First-principles data

monoclinic HfO2 (space group P21/c, no. 14), titanium substituting for hafnium (Ti_Hf), total magnetic moment 1 μB for q = +1 and 0 μB for q = 0 by DD-r2SCAN -> mass-weighted displacement ΔQ between the charge states (+1/0) 3.05 amu^½ Å, largest displacement of an atom between the charge states (+1/0) 0.23 Å